* Ba2PdHO2 (Immm), (110) surface: r2SCAN+rVV10 work function 2.07 eV
* Ta6BCN (P312), (0001) surface: DFT-r2SCAN work function 4.91 eV
* HfZr2N (Cmc21), (010) surface: DFT-r2SCAN work function 3.39 eV
* NbW3Mo2 (Imma), (011) surface: DFT-r2SCAN work function 3.69 eV
* TiMoB3 (Cmcm), (111) surface: DFT-r2SCAN work function 4.47 eV
* Ta3C2 (R-3m), (01-18) surface: DFT-r2SCAN work function 3.57 eV
* Zr3Se (P42/n), (001) surface: DFT-r2SCAN work function 3.49 eV
* Sr5NiPd2Zn2 (Cmcm), (010) surface, non-spin-polarized: DFT-r2SCAN work function 2.21 eV